Computed values

According to rev-vdW-DF2, the reaction CH3C(O)2CHC(CH3)O* → CH3C(O)2CHC(CH2)O* + H* on Ru(10-11) (remark: this method missed its lab check) has an activation barrier from the adsorbed reactant of 0.28 eV.